First-principles data

A free-standing (0001) slab, 0.71 nm thick, of tungsten carbide (No. 187) (5 atomic layers, both faces W-terminated, with 6.8 O atoms/nm² adsorbed in an ordered layer on the top face, 300 K, current along [11-20]) was studied in RPBE on rescaled r2SCAN geometries (remark: not checked against measurements), where its ballistic conductance per width (Fermi level shifted by -0.2 eV) equals 5.24 G₀/nm, its ballistic conductance per width (Fermi level shifted by -0.1 eV) equals 4.60 G₀/nm, its ballistic conductance per width (Fermi level shifted by +0.1 eV) equals 4.25 G₀/nm and its ballistic conductance per width (Fermi level shifted by +0.2 eV) equals 3.96 G₀/nm. An In atom (neighbours O at 2.12, 2.14, 2.18 and 2.20 Å; H at 1.84 Å; nearest metal Zn at 3.24 Å; 1.84 Å from the defect) at an O vacancy holding two H (charge 0; as two H on metals; the missing O was bonded to 3 In and 1 Zn; nearest metals Zn at 2.3 Å, In at 2.3 Å, In at 2.4 Å, In at 2.5 Å and In at 3.0 Å) in amorphous In-Ga-Zn oxide (In:Ga:Zn = 1:3:6) was studied in HSE06 on r2SCAN geometries (remark: such values missed their lab check, which had only other elements; a learned potential made the glass), where its quadrupole coupling C_Q of ¹¹⁵In equals -213 MHz and its field-gradient asymmetry η equals 0.67. inward diffusion of O at the W(110) surface (the most weakly bound atom of an adsorbed layer of 5.3 O atoms/nm² (3 per cell), with the others left on the surface, from its most stable site on the surface to that up to 2.15 Å deep) was studied in r2SCAN+rVV10 on rescaled rev-vdW-DF2 geometries (remark: not checked against measurements; the saddle leads to a state with another adatom moved), where its overall barrier (without zero-point energy) equals 4.40 eV. Within r2SCAN+rVV10, an O atom (in C2H7O3Ti; bonded to H and Ti; accepting an H bond from O, donating an H bond to O) of the adsorbed product of the step O-Ti(OMe)3* + H2O → O-Ti(OH)(OMe)2* + MeOH (earlier: Ti(OMe)4 monomer binds at O-H and loses OMe as MeOH) on hydroxylated anatase TiO2(001), with 4.7 terminal OH per nm² (coverage 0.78 per nm²) (remark: the real surface's full reconstruction is left out; the product may have lower forms) is found to have a bond length O-H of 0.97 Å, a bond length O-Ti of 1.84 Å, a hydrogen-bond length from H to its acceptor (accepted from O) of 1.83 Å, a hydrogen-bond length from H to its acceptor (donated to O) of 1.98 Å and a height above the adsorbate-free surface's top heavy atom of 1.4 Å.